First-principles data

- Lu1 Pb1 Pd1 (space group P-62m, #189): HSE06 volume 22 Å³ per atom